Simulation summary

| Formula | Space group | System | Functional | Result |
|---|---|---|---|---|
| Ga₂PAs | Pmc2₁ | neutral gallium vacancy (V_Ga) (site 3 of 4), 32-atom cell, from the pure elements | GGA-PBEsol | formation energy 3.3 eV |
| MgZn₇S₅Te₃ | Cm | arsenic at the sulfur position (As_S) (site 4 of 5), 1 in 10 | LDA | theoretical widest gap near the Fermi level 0.754 eV; theoretical gap between filled and empty levels 0.000 eV |
| BaAg2VS4 | I222 | (010) surface, 7.0 Å film | r²SCAN | electron affinity 4.6 eV |
| InGaAsSb | Pmn2₁ | neutral arsenic vacancy (V_As), 32-atom cell | GGA-PBEsol | theoretical gap between filled and empty levels 0.000 eV |